monoclinic AgMnF₄·4H₂O (P2₁/m, monoclinic) was studied in r2SCAN+U+rVV10, where its mean Ag Bader volume equals 20.1 Å^3, its mean Mn Bader volume equals 7.6 Å^3, its mean O Bader volume equals 16.4 Å^3, its mean H Bader volume equals 1.5 Å^3 and its mean F Bader volume equals 14.9 Å^3.